DFT results

## HfOsP (P-62m)
r²SCAN results
remark: not checked against measurements; the lattice has imaginary phonons at 295 K in one or more functionals
total Fermi surface area, summed over both spins: 19.2 Å⁻²
⟨vF⟩: 3.39 ×10⁵ m/s
density of states at the Fermi level: 0.687 states/(eV atom)

## free-standing (100) slab of cubic (Fm-3m) ZrO2 with 6 cation layers, with 1 H2O taken up on each face per 26 Å² cell
r²SCAN+rVV10 results
remark: not checked against measurements; the film left that phase as it relaxed, and what it became depends on the search
effective coordination number in cation layer 1 from the surface, averaged over both faces: 6.0
effective coordination number in cation layer 2 from the surface, averaged over both faces: 6.6
effective coordination number in cation layer 3 from the surface, averaged over both faces: 6.7

## amorphous In2O3, O atom (bonded to 4 In; 2.93 Å from the defect) at interstitial H (charge -1; as a hydroxyl; nearest metals In at 2.3 Å, In at 2.6 Å, In at 2.7 Å, In at 2.9 Å and In at 3.0 Å)
HSE06 on r²SCAN geometries results
remark: such values missed their lab check; a learned potential made the glass; metals trap two of the electrons, and in HSE06 such forms are almost never as stable as charge +1; includes a lasting rearrangement of the glass
oxygen-17 quadrupolar coupling C_Q: 4.85 MHz

## Si(100)-(2×1):I with one I per dimer atom, etch step F2(g) → F (on a further I) + F (on a further I), with none of the surface's bonds parted, and I-I formed (the first reaction of F2 near the Si-Si dimer bond of (*Si)2(*SiI)SiI), 1.18 nm² cell
HSE06-D3(BJ)//r²SCAN+rVV10 results
remark: includes the strain of a crowded layer; its k-points omit Γ, so the gap may be too wide
calculated E_gap (thin slab, incl. surface states, before reaction): 1.84 eV
energy of the highest occupied state of the initial slab, referenced to vacuum: -5.86 eV
LUMO level of the slab before the etch step (E_vac = 0): -4.01 eV
calculated thin-slab band gap including surface states with the products adsorbed: 1.57 eV

## amorphous Ga2O3, O atom (neighbours Ga at 1.79 Å (which has 4 O), Ga at 1.87 Å (5 O), Ga at 1.99 Å (6 O)), defect-free, quenched sample 6, 1 eV broadening, energy scale calibrated to ZnO's measured peak
r²SCAN with half a core hole results
remark: not checked against measurements; a learned potential made the glass
σ_peak (O K-edge absorption, 1st of 2 peaks): 1.26 Mb
O K-edge absorption cross section at the 2nd of 2 peaks: 1.07 Mb

## m-HfO2(-111) (bare, then O exchanged for 2 Cl, 0.8/nm²), recoil ejection of HfCl from the surface, kick along the outward normal to the group HfCl as a whole with ligands that it shared with its neighbours, which has 6 Hf-O and 1 Cl-Hf bonds to the surface and whose Hf lies 2.45 Å below the highest atom, 1.31 nm² cell at 0 K
r²SCAN results
mean length of its Hf–O bonds with the surface prior to the kick: 2.13 Å
interatomic distance in the Cl–Hf bond to the surface before momentum transfer: 2.56 Å
Hf–Cl distance inside the group before the recoil kick: 2.67 Å
Σq_Bader of the group before the kick: 1.90 e
Bader partial charge on the recoil hafnium atom before it is kicked: 2.59 e
average net atomic charge (Bader) per Hf atom bonded to it before the recoil is applied: 2.61 e

## polar orthorhombic (Pca21) HfO2 with Ba on 3.12% of the cation sites and W on 3.12% of the cation sites, stress-free, one quasi-random Hf30BaWO64 cell
r²SCAN+rVV10 results
volume/cation: 33.61 Å3
mean displacement of the anions along the polar axis from the cubic fluorite positions: 0.283 Å

## Hf0.5Zr0.5O2 (polar orthorhombic Pca2₁) doped with Ag on 6.25% of the cation sublattice and charge-balanced by vacancies on 4.69% of O sites, stress-free, one quasi-random Hf15Zr15Ag2O61 cell, uniform polarization reversal with oxygen crossing the cation planes, through Pbcm
HSE06 on r²SCAN+rVV10 geometries results
calculated band-gap energy (at the transition state): 3.78 eV